[transition-state theory on ωB97M(2)//PBE0-D3(BJ)] gas-phase reaction Ru(allyl)2(cod) + H2 → Ru(allyl)H(cod) + propene, cod: 1,5-cyclooctadiene (remark: not checked against measurements; oxidative addition wasn't searched): log10 of the rate per molecule in s⁻¹ under 100 Pa of the co-reactant (200 °C) = -9.3, log10 of the rate per molecule in s⁻¹ under 100 Pa of the co-reactant (300 °C) = -6.9, log10 of the rate per molecule in s⁻¹ under 100 Pa of the co-reactant (400 °C) = -5.2
[transition-state theory on CCSD(T)//PBE0-D3(BJ)] gas-phase reaction TiMe4 + H2S → TiMe3(SH) + CH4 (remark: not checked against measurements; the barrier from the reactants' complex may be much higher): log10 of the rate per molecule in s⁻¹ under 100 Pa of the co-reactant (200 °C) = -1.6, log10 of the rate per molecule in s⁻¹ under 100 Pa of the co-reactant (300 °C) = -0.7, log10 of the rate per molecule in s⁻¹ under 100 Pa of the co-reactant (400 °C) = -0.1
[transition-state theory on ωB97M(2)//PBE0-D3(BJ)] gas-phase reaction Si2Cl6 + NH3 → Si(SiCl3)Cl2(NH2) + HCl (remark: not checked against measurements; the barrier from the reactants' complex may be much higher): log10 of the rate per molecule in s⁻¹ under 100 Pa of the co-reactant (200 °C) = -2.6, log10 of the rate per molecule in s⁻¹ under 100 Pa of the co-reactant (300 °C) = -1.7, log10 of the rate per molecule in s⁻¹ under 100 Pa of the co-reactant (400 °C) = -1.0
[transition-state theory on r2SCAN-D4//PBE0-D3(BJ)] the gas-phase reaction MoCl4(PMe3)2 + H2 → MoHCl3(PMe3)2 + HCl (remark: not checked against measurements; oxidative addition wasn't searched): log10 of the rate per molecule in s⁻¹ under 100 Pa of the co-reactant (200 °C) = -8.9, log10 of the rate per molecule in s⁻¹ under 100 Pa of the co-reactant (300 °C) = -6.7, log10 of the rate per molecule in s⁻¹ under 100 Pa of the co-reactant (400 °C) = -5.1
[transition-state theory on PBE0-D3(BJ)//ωB97M-V] the gas-phase reaction Ga(OtBu)3 + HF → GaF(OtBu)2 + tBuOH (remark: not checked against measurements; the saddle lies below the separated products; the reactants first form a complex; the barrier from the reactants' complex may be much higher): log10 of the rate per molecule in s⁻¹ under 100 Pa of the co-reactant (400 °C) = 6.8
[transition-state theory on CCSD(T)//PBE0-D3(BJ)] gas-phase reaction Ti(OEt)4 + H2O → Ti(OH)(OEt)3 + EtOH (remark: not checked against measurements; the saddle lies below the separated products; the barrier from the reactants' complex may be much higher): log10 of the rate per molecule in s⁻¹ under 100 Pa of the co-reactant (200 °C) = 0.1, log10 of the rate per molecule in s⁻¹ under 100 Pa of the co-reactant (300 °C) = 0.3, log10 of the rate per molecule in s⁻¹ under 100 Pa of the co-reactant (400 °C) = 0.6
[transition-state theory on ωB97M-V//PBE0-D3(BJ)] gas-phase reaction SiH3(NsBu2) + HF → SiH2F(NsBu2) + H2 (remark: not checked against measurements; the barrier from the reactants' complex may be much higher): log10 of the rate per molecule in s⁻¹ under 100 Pa of the co-reactant (200 °C) = -9.7, log10 of the rate per molecule in s⁻¹ under 100 Pa of the co-reactant (300 °C) = -7.6, log10 of the rate per molecule in s⁻¹ under 100 Pa of the co-reactant (400 °C) = -6.1
[transition-state theory on ωB97M-V] gas-phase reaction Fe(acac)3 + HF → FeF(acac)2 + Hacac, acac: acetylacetonato (remark: not checked against measurements; a ground state's spin is unsure; the barrier from the reactants' complex may be much higher): log10 of the rate per molecule in s⁻¹ under 100 Pa of the co-reactant (200 °C) = -2.3, log10 of the rate per molecule in s⁻¹ under 100 Pa of the co-reactant (300 °C) = -1.7, log10 of the rate per molecule in s⁻¹ under 100 Pa of the co-reactant (400 °C) = -1.2
[transition-state theory on PBE0-D3(BJ)] gas-phase reaction Si5H12 + H2O → Si(SiH3)3(OH) + SiH4 (remark: not checked against measurements; the barrier from the reactants' complex may be much higher): log10 of the rate per molecule in s⁻¹ under 100 Pa of the co-reactant (200 °C) = -15.5, log10 of the rate per molecule in s⁻¹ under 100 Pa of the co-reactant (300 °C) = -12.1, log10 of the rate per molecule in s⁻¹ under 100 Pa of the co-reactant (400 °C) = -9.6
[transition-state theory on ωB97M-V//PBE0-D3(BJ)] gas-phase reaction Ni(dmap)2 + H2O → Ni(OH)(dmap) + Hdmap, dmap: 1-dimethylamino-2-propoxo (remark: not checked against measurements; the saddle lies below the separated products; unsure, as CCSD(T) disagrees; a ground state's spin is unsure; spin-contaminated; the products need a change of spin; the barrier from the reactants' complex may be much higher): log10 of the rate per molecule in s⁻¹ under 100 Pa of the co-reactant (200 °C) = -1.2, log10 of the rate per molecule in s⁻¹ under 100 Pa of the co-reactant (300 °C) = -0.5, log10 of the rate per molecule in s⁻¹ under 100 Pa of the co-reactant (400 °C) = -0.1
[transition-state theory on CCSD(T)//PBE0-D3(BJ)] gas-phase reaction SiMe3(NHSiMe3) + H2O → SiMe3(OH) + SiMe3(NH2) (remark: not checked against measurements; the barrier from the reactants' complex may be much higher): log10 of the rate per molecule in s⁻¹ under 100 Pa of the co-reactant (200 °C) = -11.5, log10 of the rate per molecule in s⁻¹ under 100 Pa of the co-reactant (300 °C) = -9.2, log10 of the rate per molecule in s⁻¹ under 100 Pa of the co-reactant (400 °C) = -7.6
[transition-state theory on ωB97M-V//PBE0-D3(BJ)] gas-phase reaction NiI2 + NH3 → NiI(NH2) + HI (remark: not checked against measurements; the saddle lies below the separated products; the barrier from the reactants' complex may be much higher): log10 of the rate per molecule in s⁻¹ under 100 Pa of the co-reactant (200 °C) = -5.4, log10 of the rate per molecule in s⁻¹ under 100 Pa of the co-reactant (300 °C) = -3.7, log10 of the rate per molecule in s⁻¹ under 100 Pa of the co-reactant (400 °C) = -2.4
[transition-state theory on PBE0-D3(BJ)] gas-phase reaction W(NEt2)6 + NH3 → W(NH2)(NEt2)5 + HNEt2 (remark: not checked against measurements; the barrier from the reactants' complex may be much higher): log10 of the rate per molecule in s⁻¹ under 100 Pa of the co-reactant (200 °C) = -30.3, log10 of the rate per molecule in s⁻¹ under 100 Pa of the co-reactant (300 °C) = -24.7, log10 of the rate per molecule in s⁻¹ under 100 Pa of the co-reactant (400 °C) = -20.7
[transition-state theory on PBE0-D3(BJ)//ωB97M-V] gas-phase reaction AlMe2Cl + H2O → AlMe2(OH) + HCl (remark: not checked against measurements; the saddle lies below the separated products; the reactants first form a complex; the barrier from the reactants' complex may be much higher): log10 of the rate per molecule in s⁻¹ under 100 Pa of the co-reactant (200 °C) = 2.6, log10 of the rate per molecule in s⁻¹ under 100 Pa of the co-reactant (300 °C) = 2.6, log10 of the rate per molecule in s⁻¹ under 100 Pa of the co-reactant (400 °C) = 2.7
[transition-state theory on ωB97M(2)//PBE0-D3(BJ)] gas-phase reaction WO2Br2 + H2 → WO2HBr + HBr (remark: not checked against measurements): log10 of the rate per molecule in s⁻¹ under 100 Pa of the co-reactant (200 °C) = -12.5, log10 of the rate per molecule in s⁻¹ under 100 Pa of the co-reactant (300 °C) = -9.6, log10 of the rate per molecule in s⁻¹ under 100 Pa of the co-reactant (400 °C) = -7.5
[transition-state theory on r2SCAN-D4//PBE0-D3(BJ)] the gas-phase reaction TiCp2Me2 + HF → TiCpMe2F + CpH (remark: not checked against measurements; the barrier from the reactants' complex may be much higher): log10 of the rate per molecule in s⁻¹ under 100 Pa of the co-reactant (200 °C) = -2.2, log10 of the rate per molecule in s⁻¹ under 100 Pa of the co-reactant (300 °C) = -1.3, log10 of the rate per molecule in s⁻¹ under 100 Pa of the co-reactant (400 °C) = -0.6